{"compound": "GeSiO4", "space_group": "Cmmm", "system": "on the lattice of SnSiO4", "method": "PBE", "wavenumber of the lowest-lying optical phonon at the Brillouin zone centre (negative if imaginary) [cm^-1]": 126.5}
{"compound": "hexagonal graphite (carbon)", "system": "shear strain of +1.12% between the [1-100] and [11-20] directions", "method": "r2SCAN+rVV10", "wavenumber of the lowest-lying optical phonon at the Brillouin zone centre (negative if imaginary) [cm^-1]": 49.12}
{"compound": "ordered TaW0.25Mo0.75N2", "space_group": "#12", "method": "PET-OMat-S (machine-learned potential)", "wavenumber of the lowest-lying optical phonon at the Brillouin zone centre (negative if imaginary) [cm^-1]": 59.13}
{"compound": "Li3PS4 (lithium thiophosphate)", "space_group": "#121", "system": "under uniaxial strain of -2% in the [110] direction", "method": "PBEsol", "wavenumber of the lowest-lying optical phonon at the Brillouin zone centre (negative if imaginary) [cm^-1]": 89.04}
{"compound": "ordered TaAs1.5P0.5", "space_group": "#8", "method": "PBE", "wavenumber of the lowest-lying optical phonon at the Brillouin zone centre (negative if imaginary) [cm^-1]": 123.5}
{"compound": "RuNiSi2", "space_group": "P21", "system": "-1% uniaxial strain along [001]", "method": "MACE-MPA-0 (machine-learned potential)", "wavenumber of the lowest-lying optical phonon at the Brillouin zone centre (negative if imaginary) [cm^-1]": 106.3}
{"compound": "LiAsF6 (lithium hexafluoroarsenate)", "space_group": "#148", "method": "PBEsol", "wavenumber of the lowest-lying optical phonon at the Brillouin zone centre (negative if imaginary) [cm^-1]": 90.30, "mean clamped-ion dielectric constant": 2.059, "zero-frequency electronic refractive index (directional average)": 1.435, "Δn (ne − no)": 0.002}
{"compound": "ordered TiNCl0.5Br0.5", "space_group": "#25", "method": "MACE-MPA-0+D3(BJ) (machine-learned potential)", "wavenumber of the lowest-lying optical phonon at the Brillouin zone centre (negative if imaginary) [cm^-1]": 81.65}
{"compound": "wurtzite GaN", "space_group": "P63mc", "system": "+2% biaxial strain in the (0001) plane", "method": "Stillinger-Weber (force field)", "wavenumber of the lowest-lying optical phonon at the Brillouin zone centre (negative if imaginary) [cm^-1]": 170.4}
{"compound": "ZrGeO4 (zirconium germanate)", "space_group": "#119", "system": "6 GPa", "method": "PBEsol", "wavenumber of the lowest-lying optical phonon at the Brillouin zone centre (negative if imaginary) [cm^-1]": 160.1, "mean clamped-ion dielectric constant": 4.358, "zero-frequency electronic refractive index (directional average)": 2.087, "Δn (ne − no)": 0.019}
{"compound": "LiCaMg2", "space_group": "#123", "system": "+2.4% (001) biaxial strain", "method": "PBE", "wavenumber of the lowest-lying optical phonon at the Brillouin zone centre (negative if imaginary) [cm^-1]": 139.7}
{"compound": "InGa2P3", "space_group": "#156", "system": "(11-20) plane strained biaxially by -3.6%, remaining dimensions unchanged", "method": "GFN1-xTB (tight binding)", "wavenumber of the lowest-lying optical phonon at the Brillouin zone centre (negative if imaginary) [cm^-1]": 39.74}
{"compound": "PbHfO3 (lead hafnate)", "space_group": "#221", "system": "with the lattice vectors of PbTiO3", "method": "SevenNet-0 (machine-learned potential)", "wavenumber of the lowest-lying optical phonon at the Brillouin zone centre (negative if imaginary) [cm^-1]": -132.9}
{"compound": "hexagonal hafnium diboride", "system": "+0.8% (0001) biaxial strain", "method": "PBEsol", "wavenumber of the lowest-lying optical phonon at the Brillouin zone centre (negative if imaginary) [cm^-1]": 447.6}
{"compound": "Fe2Co3Pt3", "space_group": "#47", "method": "EAM (force field)", "wavenumber of the lowest-lying optical phonon at the Brillouin zone centre (negative if imaginary) [cm^-1]": 87.94}
{"compound": "NiCuAl2", "space_group": "P4/mmm", "method": "PBE", "wavenumber of the lowest-lying optical phonon at the Brillouin zone centre (negative if imaginary) [cm^-1]": 145.3}
{"compound": "Al7Ge2Si7", "space_group": "#156", "method": "MACE-MPA-0 (machine-learned potential)", "wavenumber of the lowest-lying optical phonon at the Brillouin zone centre (negative if imaginary) [cm^-1]": 23.26}
{"compound": "ordered Sn0.1Si0.9", "space_group": "#119", "system": "+1% [001] uniaxial strain, lateral dimensions fixed", "method": "GFN1-xTB (tight binding)", "wavenumber of the lowest-lying optical phonon at the Brillouin zone centre (negative if imaginary) [cm^-1]": 56.34}
{"compound": "ordered PbHf0.5Zr0.5O3", "space_group": "#160", "method": "PBEsol", "wavenumber of the lowest-lying optical phonon at the Brillouin zone centre (negative if imaginary) [cm^-1]": -83.09, "mean clamped-ion dielectric constant": 5.977}
{"compound": "CdHgZnTe3", "space_group": "#156", "system": "(0001) plane strained biaxially by -3.6%, remaining dimensions unchanged", "method": "PBEsol", "wavenumber of the lowest-lying optical phonon at the Brillouin zone centre (negative if imaginary) [cm^-1]": 16.93}
{"compound": "Cs2AgAlF6", "space_group": "Fm-3m", "method": "PBEsol", "wavenumber of the lowest-lying optical phonon at the Brillouin zone centre (negative if imaginary) [cm^-1]": 75.05}
{"compound": "AgCu2AuSn2", "space_group": "I4mm", "method": "PET-MAD-S 1.6 (machine-learned potential)", "wavenumber of the lowest-lying optical phonon at the Brillouin zone centre (negative if imaginary) [cm^-1]": 41.28}
{"compound": "InGa3Al2N6", "space_group": "#115", "system": "-2.25% (110) biaxial strain", "method": "PET-OMat-S (machine-learned potential)", "wavenumber of the lowest-lying optical phonon at the Brillouin zone centre (negative if imaginary) [cm^-1]": 94.04}
{"compound": "Hf2N", "space_group": "P42/mnm", "method": "r²SCAN", "wavenumber of the lowest-lying optical phonon at the Brillouin zone centre (negative if imaginary) [cm^-1]": 21.39}
{"compound": "K2PbGeO4", "space_group": "#5", "method": "PBEsol", "wavenumber of the lowest-lying optical phonon at the Brillouin zone centre (negative if imaginary) [cm^-1]": 36.53, "mean clamped-ion dielectric constant": 3.824, "zero-frequency electronic refractive index (directional average)": 1.956}
{"compound": "Ga2AlSb3", "space_group": "P3m1", "system": "+2% biaxial strain in the (10-10) plane", "method": "PBEsol", "wavenumber of the lowest-lying optical phonon at the Brillouin zone centre (negative if imaginary) [cm^-1]": 28.00}
{"compound": "Co2NiGe6", "space_group": "#164", "method": "LDA", "wavenumber of the lowest-lying optical phonon at the Brillouin zone centre (negative if imaginary) [cm^-1]": 59.20}
{"compound": "SbAlP2", "space_group": "R3m", "method": "PBEsol", "wavenumber of the lowest-lying optical phonon at the Brillouin zone centre (negative if imaginary) [cm^-1]": 50.42}
{"compound": "Fe2Co3Pt", "space_group": "#65", "method": "PBE", "wavenumber of the lowest-lying optical phonon at the Brillouin zone centre (negative if imaginary) [cm^-1]": -46.86}
{"compound": "sulvanite-type copper tantalum selenide", "space_group": "#215", "method": "PBE", "wavenumber of the lowest-lying optical phonon at the Brillouin zone centre (negative if imaginary) [cm^-1]": 70.57, "mean clamped-ion dielectric constant": 6.836, "zero-frequency electronic refractive index (directional average)": 2.615, "Δn (ne − no)": 0.000}
{"compound": "cubic niobium carbide", "system": "-3% (111) biaxial strain", "method": "MEAM (force field)", "wavenumber of the lowest-lying optical phonon at the Brillouin zone centre (negative if imaginary) [cm^-1]": 490.1}
{"compound": "CsCl-type ScRu", "system": "under uniaxial strain of -3% in the [110] direction", "method": "PBE", "wavenumber of the lowest-lying optical phonon at the Brillouin zone centre (negative if imaginary) [cm^-1]": 200.7}